Calculated properties

NiSe4 in P21/c by r²SCAN+rVV10 → smallest selenium–selenium separation d_min 2.32 angstrom, NN Ni–Se separation 2.38 angstrom
Sr3Te2O9 in P63/mmc, #194 by r2SCAN → NN Te–O separation 1.86 angstrom, NN Sr–O separation 2.57 angstrom
Cd2BiI in I-42d, #122 by r²SCAN+rVV10 → NN Cd–Bi separation 2.80 angstrom, NN Cd–I separation 3.08 angstrom
C15H10Br2ClHgN3O in P-1, #2 by r²SCAN+rVV10 → NN N–H separation 1.02 angstrom, NN C–H separation 1.08 angstrom, NN C–O separation 1.23 angstrom, NN C–N separation 1.32 angstrom, smallest carbon–carbon separation d_min 1.37 angstrom, NN C–Cl separation 1.74 angstrom
Cu8TeS4 in Cm, #8 by r2SCAN → NN Cu–S separation 2.19 angstrom, NN Cu–Te separation 2.59 angstrom
Pd12Pt3Zn in P4/mmm, #123 by r2SCAN → smallest palladium–palladium separation d_min 2.72 angstrom, NN Pd–Zn separation 2.72 angstrom, NN Pd–Pt separation 2.76 angstrom
K3Hg2CdF9 in P-3m1, #164 by r2SCAN → NN Cd–F separation 2.19 angstrom, NN Hg–F separation 2.25 angstrom, NN K–F separation 2.90 angstrom
CaAl2Se4 in P4/nbm by r²SCAN+rVV10 → NN Al–Se separation 2.39 angstrom, NN Ca–Se separation 3.17 angstrom
ordered Y3CSe0.5S1.5 in C2/m, #12 by r2SCAN → NN Y–C separation 2.46 angstrom, NN Y–S separation 2.68 angstrom, NN Y–Se separation 2.81 angstrom
Cs2ZrF6 in P-3m1, #164 by r2SCAN → NN Zr–F separation 2.02 angstrom, NN Cs–F separation 3.10 angstrom
Au4Zn3 in I4/mmm, #139 by r2SCAN → NN Au–Zn separation 2.64 angstrom, smallest gold–gold separation d_min 2.76 angstrom
CsSr2UO5 in Immm, #71 by r²SCAN+U → NN U–O separation 2.14 angstrom, NN Sr–O separation 2.44 angstrom, NN Cs–O separation 3.24 angstrom
Mg2Pd7Sb2 in Imm2, #44 by r2SCAN → NN Pd–Sb separation 2.63 angstrom, NN Mg–Pd separation 2.65 angstrom
Pd5CuZn4 in P4/mmm, #123 by r2SCAN → NN Pd–Zn separation 2.59 angstrom, NN Pd–Cu separation 2.61 angstrom
Ac4O4Se3 in Amm2, #38 by r2SCAN → NN Ac–O separation 2.45 angstrom, smallest selenium–selenium separation d_min 2.50 angstrom
BaY(PO4)2 in C2/m, #12 by r2SCAN → NN P–O separation 1.52 angstrom, NN Y–O separation 2.23 angstrom, NN Ba–O separation 2.83 angstrom
Er2S3 in Pnma, #62 by r2SCAN → NN Er–S separation 2.71 angstrom
Rb2KHgF5 in Immm, #71 by r2SCAN → NN Hg–F separation 2.22 angstrom, NN Rb–F separation 2.71 angstrom, NN K–F separation 3.15 angstrom
Mg2Ni3As in R-3m by r2SCAN → NN Ni–As separation 2.36 angstrom, NN Mg–Ni separation 2.74 angstrom
KMnTiS3 in P-1 by r2SCAN → NN Mn–S separation 2.28 angstrom, NN Ti–S separation 2.47 angstrom, NN K–S separation 3.14 angstrom
ZrTi2Ta in P4/mmm by r2SCAN → NN Ti–Ta separation 2.82 angstrom, NN Zr–Ti separation 3.03 angstrom
LaAl3Si2 in P6/mmm, #191 by r2SCAN → NN Al–Si separation 2.60 angstrom, NN La–Si separation 3.29 angstrom
CrCoNi2 in I-4m2 by r2SCAN → NN Co–Ni separation 2.48 angstrom, NN Cr–Ni separation 2.48 angstrom
Am4NiCu3 in Pm, #6 by r2SCAN → smallest copper–copper separation d_min 2.45 angstrom, NN Ni–Cu separation 2.46 angstrom, NN Am–Cu separation 2.95 angstrom, NN Am–Ni separation 2.97 angstrom